First-principles data

single Ar atom on freestanding pristine 1L h-BN by transition-state theory on rev-vdW-DF2 on r2SCAN+rVV10 geometries (remark: not checked against measurements; bonds of the sheet break open; rough, by a factor of ten or more; no tunnelling) → log10 of the crossing frequency in s⁻¹ through a single pore from the gas at 1 bar, 25 °C -213.2, log10 of the crossing frequency in s⁻¹ through a single pore from the gas at 1 bar, 400 °C -91.2
an O vacancy in a stack of amorphous HfO2 between TiN(111) electrodes with 5.2 more O per nm², 1.3 Å from the electrode's outer plane at interface 1, at a site bonded to 1 Hf + 3 Ti, 8.6×10¹³ per cm² by PBEsol (remark: one site in one model; the defect moves or rebonds away from this site; not checked against measurements) → formation energy at the Fermi energy of the electrode, using the O2 molecule as the chemical potential reference 5.62 eV, scavenging energy for moving this site's O to an interstitial site inside the electrode (negative = favourable) 6.73 eV, ΔE_scav for O from this site into a N vacancy already present in the electrode (< 0 favourable) 1.10 eV, interface segregation energy of O from this site, nearer interface (negative if favourable) 0.35 eV
CH2CH(O)CHCH on Ir(111) by RPBE//rev-vdW-DF2 (remark: the same calculation in rev-vdW-DF2 missed its lab check) → formation energy E_f with respect to gaseous CH4, H2O and H2 5.77 eV
layered hexagonal (held flat) GaN with Sc on 16.7% of the cation sites, clamped to the wurtzite phase's (0001) plane at -2% biaxial strain, one quasi-random Ga40Sc8N48 cell by r2SCAN+rVV10 → mean Bader charge on Ga atoms 1.67 e, mean Bader charge on Sc atoms 1.89 e, mean Bader charge on N atoms -1.71 e
a-Al2O3 with a surface OH coverage of 7.2 per nm², reaction [C6H6N]* + WF6 → F* + [C6H6N]WF5 at a full inhibitor layer of aniline (bound by aniline + OH* → C6H6N* + H2O; 4.5 per nm²), less one molecule per cell,, 1.11 nm² cell by rev-vdW-DF2//r2SCAN+rVV10 (remark: not checked against measurements; one patch of a glass that a learned potential made; the slab has a lower form) → reaction energy from the separated reactants to the separated products -0.19 eV
single F-for-O substitution in an amorphous oxide with cation composition In:Ga:Zn = 1:1:2, charge -1, as a fluoride ion, with two electrons trapped near it, with F bonded to Ga at 1.93 Å, Ga at 2.01 Å by r2SCAN (remark: a learned potential made the glass; in a larger cell the conduction band may take its electrons) → highest harmonic wavenumber of the defect with the host atoms frozen 386 cm^-1, Bader charge of that F -0.79 e
parallel-stacked bilayer GaS switched from AbbA BccB to AbbA CaaC by interlayer sliding, sites lettered from the bottom, anions in capitals by LDA (remark: the same calculation in r2SCAN+rVV10 missed its lab check) → shear domain-wall width w from the Frenkel-Kontorova (FK) model 4.34 nm
Al,Sc-codoped polar orthorhombic (Pca2_1) ZrO2 with Al on 3.12% and Sc on 3.12% of the cation sites and compensating vacancies on 1.56% of the O sites, stress-free, one quasi-random Zr30AlScO63 cell, single domain, axis 1 the long one and 3 along the polarization as counted from fluorite by LDA (remark: not checked against measurements) → piezoelectric tensor component e33 -1.49 C m⁻², piezoelectric tensor component e31 -0.73 C m⁻², piezoelectric tensor component e32 -1.50 C m⁻², piezoelectric tensor component e15 -0.14 C m⁻², piezoelectric tensor component e24 0.85 C m⁻²
amorphous SiO2 with 4.1 OH per nm², reaction [C4H10O2Si]H* + HfCp(NMe2)3 → [C4H10O2Si]Hf(C5H5)(NMe2)2* + HNMe2 (HfCp(NMe2)3 = (cyclopentadienyl)tris(dimethylamido)hafnium) at a full inhibitor layer of butyltrihydroxysilane (bound by Si(nBu)(OH)3 + H* → SiC4H11O2* + H2O; 2.8 per nm²), 1.45 nm² cell by HSE06-D3(BJ)//r2SCAN+rVV10 (remark: not checked against measurements; from a constrained structure, not a true saddle; one patch of a glass that a learned potential made; the slab has a lower form; the true top may be higher) → transition-state energy relative to the separated reactants -0.38 eV, ETS − EIS, with the adsorbed state as initial state (IS) 0.61 eV
bare C54-TiSi2(001), reaction [C5H4N]* + MoO2Cl2 → Cl* + [C5H4N]MoO2Cl* at a full inhibitor layer of pyridine (bound by pyridine → C5H4N* + H*; 3.8 per nm²), 1.57 nm² cell, gas at 10 Pa by transition-state theory on rev-vdW-DF2//r2SCAN+rVV10 (remark: not checked against measurements; from a constrained structure, not a true saddle; the adsorbed precursor is ionized, so this holds only at about one per cell; the product can fall back, so it assumes a further step that takes 1 s; the slab has a lower form; with estimated vibrations) → base-10 logarithm of the per-site net rate in s⁻¹ at 250 °C, assuming no competing reactions -14.0, base-10 logarithm of the per-site net rate in s⁻¹ at 400 °C, assuming no competing reactions -14.0, base-10 logarithm of the per-site net rate in s⁻¹ at 550 °C, assuming no competing reactions -14.0
third transition state in the aqueous cleavage of the Si-O bond of Si(OH)3-OAl(OH)2(H2O) (a cluster model of a silicate of Al) by HF with H3O⁺, 3 further explicit waters, etchant at 1 mol/L, its parts already together, associative path; at this point: Si-O breaks by B3LYP-D4/C-PCM → distance between the central Si and the leaving O 2.318 Å, modulus of the imaginary frequency ωi 111 cm^-1
gas-phase reaction B(CH2Ph)Cl2 → BCl2 + CH2Ph by PBE0-D3(BJ) → r(B-C), leaving ligand, reactant geometry 1.563 Å, overall Wiberg-Mayer bond order between the leaving ligand and the rest of the complex 0.98, compliance-based force constant of the bond that breaks 372 N/m, net charge on the dissociating ligand in the undissociated reactant from Bader analysis -0.60 e, vertical electronic dissociation energy (unrelaxed fragments) 446 kJ/mol
Ca–Zn pair (neutral atoms, isolated), lowest electronic state found by scalar-relativistic r2SCAN → highest occupied one-electron energy level at an internuclear separation of 1.8 Å -2.66 eV, highest occupied one-electron energy level at an internuclear separation of 2 Å -3.38 eV, highest occupied one-electron energy level at an internuclear separation of 2.2 Å -3.17 eV, highest occupied one-electron energy level at an internuclear separation of 2.4 Å -2.96 eV, highest occupied one-electron energy level at an internuclear separation of 2.6 Å -3.37 eV, highest occupied one-electron energy level at an internuclear separation of 2.8 Å -3.45 eV
amorphous ternary oxide containing indium and gallium in a mole ratio of 3 to 1, O atom (bonded to 2 In and 2 Ga; 3.86 Å from the defect) at an O vacancy holding two H (charge 0; as two H on metals; the missing O was bonded to 3 In; nearest metals In at 1.9 Å, In at 2.1 Å, In at 2.1 Å, In at 3.7 Å and In at 3.7 Å) by r2SCAN (remark: not checked against measurements; a learned potential made the glass; with the core hole its sign may differ) → initial-state oxygen 1s core-electron binding energy minus its mean value in the film without defects 0.55 eV, O 1s binding energy shift in the initial-state approximation, relative to the same atom without the defect 0.12 eV
a-Si:H with 10 at.% H (H12Si108 model), reaction Si-Si + H2 → Si-H + H-Si of one molecule with one Si-Si bond, at one 2.43 Å bond picked for a low product, with the attacked Si bonded to 4 Si, and the leaving Si to 4 Si at angles of 62°, 91° and 119° to the bond by r2SCAN+rVV10 (remark: a learned potential made the glass; some cells of the glass have a lower form) → zero-point vibrational energy correction for the pre-reactive complex with respect to the separated molecule and glass 0.09 eV, ZPE-corrected minus uncorrected reaction energy (both measured from the free gas and the empty glass) 0.14 eV
an isolated pair of neutral S and Ru atoms, lowest electronic state found, head-on collision, by centre-of-mass energy by scalar-relativistic MP2 (remark: not checked against measurements; less sure, as one determinant describes the pair poorly) → internuclear separation at closest approach for E = 300 eV 0.785 Å